DFT results

h-BN [P63/mmc], +2.4% biaxial strain in the (0001) plane, other dimensions held by rev-vdW-DF2 -> electron effective mass 0.52 m_e
trigonal B2AlP2As [P3m1] by MS2 -> electron effective mass 0.38 m_e
Al2PAs [Cm] by PW91 (remark: doubtful) -> electron effective mass 0.32 m_e
CsCl-type CsAu [Pm-3m], -2.4% [001] uniaxial strain by r2SCAN+D3(BJ) (remark: doubtful) -> electron effective mass 0.25 m_e
calcite-type ZnCO3 by optB88-vdW -> electron effective mass 0.69 m_e
monoclinic Ge2SiN4 [Cc] by r2SCAN+D3(BJ)-ATM -> electron effective mass 0.30 m_e
Cs3Rb5O4 [R3m] by RPBE -> electron effective mass 0.39 m_e
Ca2InTaO6 [I4/m], on the lattice of Sr2InTaO6 by LAK -> electron effective mass 0.41 m_e
cubic CdTeO4 [F-43m], 1.5 GPa by PBEsol -> electron effective mass 0.31 m_e
trigonal ordered Ge0.5Si0.5O2 [P321] by r2SCAN -> electron effective mass 0.57 m_e
monoclinic HfPtS4 [P2/m], +3% [100] uniaxial strain, lateral dimensions fixed by optB88-vdW -> electron effective mass 0.44 m_e
tetragonal PbCl2 [P4_2/mnm], using the CaCl2 cell parameters by r2SCAN -> electron effective mass 0.55 m_e
monoclinic ordered Cd0.5Hg0.5ClBr [P2_1/m], -1.6% [010] uniaxial strain by PBE+D3(BJ) -> electron effective mass 0.35 m_e
TiSiO4 [P-3m1], at 6 GPa by LDA -> electron effective mass 1.15 m_e
orthorhombic ordered W0.25Mo0.75SeTe [Imm2] by rVV10 -> electron effective mass 0.56 m_e
monoclinic HfWO5 [Cc] by PBE (remark: doubtful) -> electron effective mass 1.52 m_e
monoclinic CuScCl4 [P2/m] by optB88-vdW (remark: doubtful) -> electron effective mass 1.79 m_e
tetragonal ordered Hf0.5Zr0.5SiO4 [I-4m2], -1.2% [100] uniaxial strain by PBE (remark: doubtful) -> electron effective mass 2.00 m_e
tetragonal K3NbO8 [I-42m], under biaxial strain of +1% in the (110) plane by PBEsol -> electron effective mass 2.20 m_e
monoclinic ordered Ga0.5Al1.5O3 [Cm] by GLLB-SC -> electron effective mass 0.41 m_e
YIn2N3 [C2/c], -4.5% biaxial strain in the (001) plane by PBEsol -> electron effective mass 0.16 m_e
brookite TiO2 [Pbca] by PBE -> electron effective mass 1.52 m_e [experimental value: TiO2 (anatase, I41/amd): electron mass = 1 m_e (approximate)]
cubic HfNiSi [F-43m] by PBEsol -> electron effective mass 0.60 m_e
SnO, ultrathin sheet by LDA (VWN) -> electron effective mass 0.91 m_e